We ran vdW-DF-cx on B2 ruthenium monoaluminide (Pm-3m) and found that its D(E) averaged from about 0.2 eV below to about 0.2 eV above EF is 0.780 states/eV per atom, its ⟨vF⟩ is 5.644 10⁵ m/s, its ħω_p (directional average) is 7.803 eV and its orientation-averaged ρλ product is 5.610 10⁻¹⁶ Ω m².

We ran DFT (PBEsol) on TiTaW₂ (P4mm) and found that its cell volume per atom is 16.2 A^3/atom.